Computed values

Compound  Symmetry  Case  Theory  Volume [Å³/atom]
Sn3MgO4  P4mm  at 1 GPa  rev-vdW-DF2  17.1